Simulation summary

When RbO2Cl (Cmcm) (+1% biaxial strain in the (001) plane) is calculated with r2SCAN+D4, the V/N is 19.9 Å^3/atom.
When LaTeF (P63/mmc) is calculated with GGA-PBEsol (remark: doubtful), the average ε∞ is 8.688, the isotropic average of the lattice thermal conductivity tensor at room temperature is 5.204 W/m·K, the lattice contribution to the thermal conductivity normal to the c axis at room temperature is 4.716 W/m·K, the lattice contribution to the c-axis thermal conductivity at room temperature is 6.179 W/m·K, the direction-averaged lattice contribution to the thermal conductivity at room temperature with every element isotopically pure is 5.336 W/m·K and the mean long-wavelength refractive index is 2.948.
We ran PET-OMat-S (machine-learned potential) on CaNiAuSi2 (I-4m2) and found that its G_Hill is 42.58 GPa, its VRH Young's modulus is 112.2 GPa, its C11 is 161.4 GPa, its C12 is 49.15 GPa, its C13 is 82.01 GPa and its C33 is 185.6 GPa.
When MgIn2HfO6 (R3) (-1.5% uniaxial strain along [11-20]) is calculated with GGA-PBEsol, the softest optical mode frequency at q = 0 (negative if unstable) is 119.0 cm⁻¹.
When TaWMoAs3 (R3) (on the lattice of TaWMoP3) is calculated with PET-OMat-S (machine-learned potential) (remark: without LO-TO splitting), the top zone-centre optical mode is 339 cm⁻¹.
When In2Al3Sb5 (R3m) is calculated with PET-OMAD-S (machine-learned potential), the V/N is 31.2 Å^3/atom.
We ran GGA-PBEsol on Sc3PdGa5 (P-62m) and found that its V/N is 17.0 Å^3/atom.
We ran PET-MAD-S 1.6 (machine-learned potential) on V2In (I4/mmm) (-2% biaxial strain in the (001) plane) and found that its strain energy Es is 7.924 meV/atom and its average in-plane stress (σxx + σyy)/2 (tensile > 0) is -4.056 GPa.
We ran HSE06 on SrZnTeO5 (C2/c) and found that its V/N is 13.7 Å^3/atom.
When La3Zn2Si (Cmmm) (on the lattice of La3Zn2Ga) is calculated with r²SCAN, the resistivity ρ at 300 K is 155.9 μΩ·cm.
When MgHgSe2 (P-4m2) (+2.4% biaxial strain in the (001) plane) is calculated with r²SCAN, the strain energy Es is 3.995 meV/atom and the average in-plane stress (σxx + σyy)/2 (tensile > 0) is 0.950 GPa.
When ZnGeN2 (zinc germanium nitride) (P63/mmc) is calculated with PET-OMat-S (machine-learned potential), the softest optical mode frequency at q = 0 (negative if unstable) is -113.7 cm⁻¹.
We ran HISS on MgZrIrIn (F-43m) (+3% uniaxial strain along [110], other dimensions held) and found that its calculated VBM–CBM gap is 1.09 eV.
When Ga2GeTe (I-42d) is calculated with LDA, the V/N is 25.6 Å^3/atom.
We ran HLE16 on InGa2AlO6 (R-3) (remark: doubtful) and found that its harmonic mean of the directional hole effective masses is 3.341 m₀.
When AgCuAsO4 (I-4) is calculated with MACE-MPA-0 (machine-learned potential), the V/N is 14.5 Å^3/atom.
When ZrVWSi6 (Fmm2) is calculated with r²SCAN, the V/N is 14.2 Å^3/atom.
When A15 Ti3Ir (Pm-3n) is calculated with HSE06, the density of electronic states g(E) within roughly 0.4 eV on either side of the Fermi level is 0.883 states/eV per atom.
When Ba2Mg3In (R-3m) (on the lattice of Ba2Mg3Al) is calculated with HSE06, the density of electronic states g(E) within roughly 0.2 eV on either side of the Fermi level is 0.724 states/eV per atom.
We ran HSE06 on Ca3Al2Te6 (R3) (-2% biaxial strain in the (0001) plane) and found that its calculated minimum direct energy gap is 1.800 eV.
We ran GGA-PBEsol on LuRhF6 (R-3) (remark: doubtful: two programs disagree under PBEsol) and found that its electron band mass is 1.57 m₀.
We ran r²SCAN on CdZn2Te3 (P31m) and found that its electron band mass is 0.11 m₀.
When SrCuIn2Ge (I4mm) (on the lattice of SrAuIn2Ge) is calculated with PET-MAD-S 1.6 (machine-learned potential) (remark: without LO-TO splitting), the top zone-centre optical mode is 180 cm⁻¹.
When Mo2IrNi (P4/mmm) is calculated with HSE06, the density of electronic states g(E) within roughly 0.2 eV on either side of the Fermi level is 0.497 states/eV per atom and the Fermi velocity averaged over the Fermi surface is 5.232 10⁵ m/s.